DFT results

## MgHg2 [P-3m1]
r2SCAN+U+rVV10 results
B$_{0}$: 52 GPa

## Nb1 Rh4 Zn5 [Cmmm]
r2SCAN meta-GGA results
B$_{0}$: 178 GPa

## Bi7 Cu11 S23 Sb5 [Pm]
r2SCAN meta-GGA results
B$_{0}$: 47 GPa

## Ba1 Cs1 O4 V1 [Pnma]
r2SCAN meta-GGA results
B$_{0}$: 50 GPa

## N1 Y1 [P6$_{3}$/mmc]
r2SCAN meta-GGA results
B$_{0}$: 137 GPa

## Te3 Zr1 [P2$_{1}$/m]
r2SCAN+rVV10 results
B$_{0}$: 34 GPa

## Zr25Te48 [P3]
r2SCAN meta-GGA results
B$_{0}$: 28 GPa

## C1 Mn2 [I4/m]
r2SCAN meta-GGA results
B$_{0}$: 98 GPa

## Ag1 O4 S1 [P2$_{1}$/m]
r2SCAN meta-GGA results
B$_{0}$: 40 GPa

## Li1 N3 Si2 [Cmc2$_{1}$]
r2SCAN meta-GGA results
B$_{0}$: 169 GPa

## RbPt2Zn3 [Cmcm]
r2SCAN meta-GGA results
B$_{0}$: 68 GPa

## 211 MAX phase Hf$_{2}$AlC
r2SCAN meta-GGA results
B$_{0}$: 145 GPa

## Cs1 N30 Y30 [C2/m]
r2SCAN+rVV10 results
B$_{0}$: 152 GPa

## N1 Ta1 V1 [P4/nmm]
r2SCAN meta-GGA results
B$_{0}$: 298 GPa

## As3 Pd1 Sb1 Te8 Zr8 [R$\bar{3}$m]
r2SCAN meta-GGA results
B$_{0}$: 58 GPa

## N3 Ti1 W2 [R32]
r2SCAN meta-GGA results
B$_{0}$: 376 GPa

## La6Th2O8Te5 [I4/mmm]
r2SCAN meta-GGA results
B$_{0}$: 63 GPa

## Hf2 In2 N1 [P$\bar{6}$m2]
r2SCAN meta-GGA results
B$_{0}$: 112 GPa

## Ba11 Bi1 Cu6 O36 W6 [P1]
r2SCAN+U results
B$_{0}$: 117 GPa

## Bi2 Ge3 Te6 [R$\bar{3}$m]
r2SCAN+rVV10 results
B$_{0}$: 37 GPa

## O3 Pb1 Tc1 [Imma]
r2SCAN meta-GGA results
B$_{0}$: 191 GPa

## Cr1 Ru3 [P6$_{3}$/mmc]
r2SCAN meta-GGA results
B$_{0}$: 242 GPa

## C3 Ga2 Ta4 [P$\bar{3}$m1]
r2SCAN meta-GGA results
B$_{0}$: 205 GPa

## F24 Ga4 Li6 Pb1 Zn1 [P312]
r2SCAN+rVV10 results
B$_{0}$: 88 GPa

## Al2 As1 Be1 In1 Se4 [P1]
r2SCAN meta-GGA results
B$_{0}$: 45 GPa

## Ir2 Pd1 [P$\bar{3}$m1]
DFT-LDA results
B$_{0}$: 337 GPa

## Al8 Ca1 Cs1 La1 Mg8 N16 Sr1 [I$\bar{4}$]
r2SCAN meta-GGA results
B$_{0}$: 135 GPa

## Ba1 Pt1 Si1 [Cmce]
r2SCAN meta-GGA results
B$_{0}$: 71 GPa

## N3 O2 P2 Sc1 [P2$_{1}$/c]
r2SCAN meta-GGA results
B$_{0}$: 149 GPa

## N36 Na11 Zr24 [P$\bar{3}$1m]
r2SCAN meta-GGA results
B$_{0}$: 133 GPa

## MgNiO3 [R-3]
r2SCAN+U results
B$_{0}$: 187 GPa

## Cs1 N9 Y3 Zr5 [P3m1]
r2SCAN+rVV10 results
B$_{0}$: 177 GPa